crystal  case  functional  remark  result
pristine (100) surface of TiN  reaction [C11H19O2]* + Ru(EtCp)2 → EtCp* + [C11H19O2]Ru(EtCp)* (Ru(EtCp)2 = bis(ethylcyclopentadienyl)ruthenium) at a full inhibitor layer of 2,2,6,6-tetramethyl-3,5-heptanedione (enol) (bound by Hthd → C11H19O2* + ½ H2; 1.7 per nm²), less one molecule per cell,, 1.78 nm² cell  r2SCAN+rVV10  not checked against measurements; from a constrained structure, not a true saddle; its electronic state is in doubt  transition-state energy referenced to the reactants at infinite separation 4.14 eV; E_a from the adsorbed state 5.54 eV
bare Ru(0001)  reaction Hf(NMe2)4 → Hf(NMe2)3* + NMe2* (Hf(NMe2)4 = tetrakis(dimethylamido)hafnium) at a full inhibitor layer of p-toluidine (bound by toluidine → C7H8N* + ½ H2; 1.9 per nm²), 1.57 nm² cell  rev-vdW-DF2//r2SCAN+rVV10  not checked against measurements; from a constrained structure, not a true saddle; the inhibitors move aside, over an unknown barrier  transition-state energy referenced to the reactants at infinite separation 1.21 eV; E_a from the adsorbed state 1.92 eV; inhibitor-induced shift in transition-state energy (inhibited minus uninhibited surface, each at its best site) 3.76 eV
clean W(110)  reaction MoCl5 → MoCl4* + Cl* at a full inhibitor layer of acetone (bound by acetone → C3H5O* + ½ H2; 4.7 per nm²), 1.48 nm² cell  optB88-vdW//r2SCAN+rVV10  not checked against measurements; an unconfirmed saddle; the inhibitors move aside, over an unknown barrier  transition-state energy referenced to the reactants at infinite separation -1.24 eV; inhibitor-induced shift in transition-state energy (inhibited minus uninhibited surface, each at its best site) 4.75 eV
amorphous HfO₂ with 6.7×10¹⁴ OH/cm²  reaction O-H* + Hf(NO3)4 → O-Hf(NO3)3* + HNO3 at a full inhibitor layer of aniline (bound by aniline + OH* → C6H6N* + H2O; 4.2 per nm²), 1.19 nm² cell  rev-vdW-DF2//r2SCAN+rVV10  not checked against measurements; a surface atom is drawn up, over an unknown barrier; from a constrained structure, not a true saddle; one patch of a glass that a learned potential made; the top may be a constrained point on the way into the layer  transition-state energy referenced to the reactants at infinite separation 1.55 eV; inhibitor-induced shift in transition-state energy (inhibited minus uninhibited surface, each at its best site) 2.68 eV